Calculated properties

r2SCAN gives orthorhombic Pb4SnS5 (space group Immm) a lattice parameter a of 4.202 Å, a b of 5.946 Å and a unit cell dimension c of 21.02 Å.
r2SCAN+SOC gives an orthorhombic ditungsten carbide(0 0 1) slab (space group Pbcn) (film 10.4 angstroms in thickness) (remark: doubtful: it includes the strain energy of another functional's geometry) a specific surface energy of 3.49 J/m^2.
HSE06@PBE gives CaMgTe2 (space group P3m1) (under +1.2% of biaxial strain in the (0001) plane) a theoretical largest gap near E_F of 3.018 eV and a theoretical E_LUMO − E_HOMO of 3.018 eV.
PBEsol predicts that a neutral scandium-site vacancy (site 2 of 3) in monoclinic Sc3InGa2N6 (space group Cm) (pure-element reservoirs, 24-atom supercell) (remark: doubtful) has a formation energy of 8.74 eV.
PBEsol gives a neutral oxygen-site vacancy (next to 1 Si) in monoclinic magnesium metasilicate (space group C2/m) (simulation box of 30 atoms) a maximum atomic displacement in the host lattice of 0.163 Å.
PBE+D3(BJ) gives an antimony-for-selenium substitution (site 1 of 6) in trigonal HfZrSnSe6 (space group P3m1) (1 out of 24) a lattice parameter a of 3.751 Å, a unit cell dimension c of 18.40 Å, an average bond length at the dopant site (3 nearest neighbors) of 2.945 Å and a volume change per atom of 0.581 %.
GFN1-xTB (tight binding) predicts that monoclinic ordered AlAs0.75P0.25 (space group Pm) has a mean atomic volume of 21.5 Å^3/atom.
PBEsol predicts that a rhombohedral CoAg(11-20) slab (space group R-3m) (film 6.7 angstroms in thickness) has a density of states N(E) averaged over approximately E_F ± 0.2 eV of 1.044 states/eV per atom, a spin polarization P close to the Fermi level of -72.88 % and a maximum atom-resolved spin moment of 1.829 μB.
PBEsol gives trigonal Rh3Co7Ru2 (space group P321) a crystallographic density D_x of 10.95 g cm⁻³, a mean nearest-neighbor separation of 2.470 Å, a lattice parameter a of 4.455 Å, a unit cell dimension c of 8.144 Å, an average nearest-neighbor distance around Co (CN = 12) of 2.530 Å and an average nearest-neighbor distance around Ru (CN = 12) of 2.549 Å.
PBEsol gives a neutral scandium-site vacancy in tetragonal ScCo6InN2 (space group P4/mmm) (simulation box of 40 atoms) an average displacement of first-nearest-neighbor atoms away from the defect site of -0.001 Å and a maximum atomic displacement in the host lattice of 0.026 Å.
rigid-ion Morse (force field) gives ilmenite-type magnesium titanate a maximum phonon frequency at Γ (simulation cell) of 796.6 cm^-1.
LDA gives a neutral native oxygen interstitial in rhombohedral Zn3InAlO6 (space group R3m) (pure-element reservoirs, 33-atom supercell) (remark: doubtful: it includes the strain energy of another functional's geometry) a formation energy of 1.08 eV.